{"compound": "TaSc15Bi12Ca16S20", "space_group": "R3m, #160", "method": "HSE06 hybrid DFT", "theoretical bandgap [eV]": 0.00}
{"compound": "cinnabar-type mercury telluride", "method": "G0W0 with spin-orbit coupling", "theoretical bandgap [eV]": 0.94, "observed": "HgTe (phase not stated): band gap 0.0 eV (zero-gap material)"}